* Pd1 Ta1 Ti3 in #12: DFT (r2SCAN) shortest Ti–Pd bond length 2.75 angstrom, shortest Ti–Ti bond length 2.75 angstrom, shortest Ta–Ta bond length 2.78 angstrom
* C2 Hf1 Nb1 in #123: DFT (r2SCAN) DOS(EF) 0.29 per eV per atom
* Rh9IrZn2 in P4/mmm: DFT (r2SCAN) Rh 4d orbital occupancy per atom 8.3, occupied Rh 4d band center relative to the Fermi level -2.79 eV, Ir 5d orbital occupancy per atom 7.8, occupied Ir 5d band center relative to the Fermi level -3.80 eV, Zn 3d orbital occupancy per atom 10, occupied Zn 3d band center relative to the Fermi level -7.06 eV
* cobalt hureaulite (Co5(HPO4)2(PO4)2·4H2O): r2SCAN+U effective density of states for holes at room temperature 1.5e+21 cm^-3, splitting between the top valence band and the next same-spin band 0.00 eV, absolute energy difference between the majority- and minority-spin VBMs 0.05 eV
* Cs2 F12 Li1 Rh3 in #166: DFT (r2SCAN) enthalpy of formation -2.29 eV/atom
* Ti4WIr3 in I4/mmm: DFT (r2SCAN) bulk elastic modulus 235 GPa
* Ca1 La1 Sr2 Te4 in #10: r2SCAN+rVV10 size of the La NMR quadrupolar coupling CQ 3.32 MHz, max. NQR freq. (La) 0.657 MHz
* Pd2As in Amm2: DFT (r2SCAN) Pd 4d orbital occupancy per atom 9.2, occupied Pd 4d band center relative to the Fermi level -3.15 eV, As 4s orbital occupancy per atom 1.7, occupied As 4s band center relative to the Fermi level -11.68 eV, As 4p orbital occupancy per atom 3.4, occupied As 4p band center relative to the Fermi level -4.69 eV
* Ca2Cu4Si3P in P4mm: DFT (r2SCAN) bare Drude plasma energy 4.83 eV, minimum Drude plasma frequency over polarization directions 4.09 eV, first (lowest) plasmon energy 16.17 eV, solar absorptance at zero transmittance 49 %, daylight transmittance of a 10 nm film 37 %, width of the hyperbolic frequency range 0.00 eV
* Cl1 La1 Mo1 O4 in #12: DFT (r2SCAN) V/N 19.6 Å^3/atom
* I4 Rb1 Tl1 Zn1 in #11: r2SCAN+rVV10 enthalpy of formation -1.00 eV/atom
* Ba2AuZn2 in C2/m: DFT (r2SCAN) DOS(EF) 0.72 per eV per atom
* RePCl9 in P-1: r2SCAN+rVV10 total magnetic moment per atom 0.00 μ_B/atom
* Pd5Pb3 in C2/c: DFT (r2SCAN) plasma energy 3.37 eV, root-mean-square Fermi velocity 3.80 ×10⁵ m/s, product of resistivity and mean free path 18.1 ×10⁻¹⁶ Ω m², min. plasma freq. 3.21 eV, maximum Drude plasma frequency 3.49 eV, ρ × λ (best axis) 17.3 ×10⁻¹⁶ Ω m²
* Cl6 In1 Sn1 Tb1 in #149: hybrid DFT (HSE06) (remark: 4f levels left out) calculated energy gap 4.03 eV
* Au4 Pd1 Ti1 in #12: DFT (r2SCAN) principal component of the electric field gradient at the titanium site 2.74 ×10²¹ V/m², quadrupole asymmetry parameter for titanium 0.21, size of the Ti NMR quadrupolar coupling CQ 16.4 MHz, max. NQR freq. (Ti) 3.49 MHz, principal component of the electric field gradient at the palladium site 12.2 ×10²¹ V/m², quadrupole asymmetry parameter for palladium 0.15